Calculated properties

## amorphous InGaZnO4 (cooled at 270 K/ps), Ga atom (bonded to 4 O; 3.09 Å from the defect) at interstitial H (charge -1; as H on metal; nearest metals Ga at 1.6 Å, Zn at 2.3 Å, Zn at 2.5 Å, In at 3.1 Å and Ga at 3.1 Å)
LAK on r2SCAN geometries results
remark: such values missed their lab check; a learned potential made the glass; usually not the lowest form at this charge
nuclear quadrupole coupling constant C_Q of ⁷¹Ga: 20.9 MHz